Computed values

Zn₂CuGaSe₄ (space group Pmm2, no. 25) by r²SCAN → crystal density 5.359 g/cc, average nearest-neighbour interatomic distance 2.399 Å
Ta₄TiAl₃ (space group Fmmm, no. 69) by r²SCAN → crystal density 10.47 g/cc, average nearest-neighbour interatomic distance 2.861 Å, unit-cell parameter a 5.721 Å, unit-cell edge length b 8.199 Å, length of lattice vector c 11.53 Å, Ta-site bond length averaged over the 12 nearest neighbours 2.880 Å
TlInTe (space group C2/m, no. 12) by r²SCAN → crystal density 7.290 g/cc, average nearest-neighbour interatomic distance 3.117 Å, unit-cell parameter a 13.27 Å, unit-cell edge length b 4.604 Å, length of lattice vector c 8.405 Å, lattice angle β of the conventional cell 127.6 deg
Ca10SeSTe8 (space group C222) by GGA-PBEsol → crystal density 3.575 g/cc, average nearest-neighbour interatomic distance 2.930 Å, unit-cell parameter a 7.665 Å, unit-cell edge length b 24.24 Å, length of lattice vector c 7.663 Å, Ca-site bond length averaged over the 4 nearest neighbours 2.985 Å
CdGeTe₂ (space group P4/mmm, no. 123) by r²SCAN → crystal density 6.674 g/cc, average nearest-neighbour interatomic distance 3.011 Å, unit-cell parameter a 4.258 Å, length of lattice vector c 6.042 Å, Cd-site bond length averaged over the 6 nearest neighbours 3.014 Å
C₄H₆Se₄ (space group P2₁/c, no. 14) by r²SCAN+D3(BJ) (remark: doubtful: the cell's symmetry or starting geometry may have kept it from a lower structure) → crystal density 3.439 g/cc, unit-cell parameter a 3.352 Å, unit-cell edge length b 12.66 Å, length of lattice vector c 8.516 Å, lattice angle β of the conventional cell 98.87 deg
MnAu₇ (space group I4/mmm, no. 139) by GGA-PBEsol → crystal density 17.74 g/cc, average nearest-neighbour interatomic distance 2.870 Å, unit-cell parameter a 5.760 Å, length of lattice vector c 8.090 Å, Au-site bond length averaged over the 12 nearest neighbours 2.873 Å
Pb₄S₃Te (space group C2/m, no. 12) by r²SCAN → crystal density 7.658 g/cc, average nearest-neighbour interatomic distance 3.021 Å, unit-cell parameter a 14.35 Å, unit-cell edge length b 4.322 Å, length of lattice vector c 7.467 Å, lattice angle β of the conventional cell 99.78 deg
EuNi₂Ga (space group P6₃/mmc, no. 194) by GGA-PBEsol → crystal density 8.095 g/cc, average nearest-neighbour interatomic distance 2.497 Å, unit-cell parameter a 4.097 Å, length of lattice vector c 9.572 Å, Eu-site bond length averaged over the 2 nearest neighbours 2.791 Å
Au₂CuPbTe₄ (space group I4̄2m, no. 121) by r²SCAN → crystal density 7.835 g/cc, average nearest-neighbour interatomic distance 2.643 Å, unit-cell parameter a 6.307 Å, length of lattice vector c 12.52 Å, Pb-site bond length averaged over the 4 nearest neighbours 2.959 Å
InScN2 (space group P-6m2) by HSE → crystal density 5.582 g/cc, average nearest-neighbour interatomic distance 2.152 Å
PbMgSn₂Te₄ (space group Cmmm, no. 65) by r²SCAN → crystal density 6.465 g/cc, average nearest-neighbour interatomic distance 3.095 Å, unit-cell parameter a 8.954 Å, unit-cell edge length b 12.62 Å, length of lattice vector c 4.454 Å, Te-site bond length averaged over the 6 nearest neighbours 3.159 Å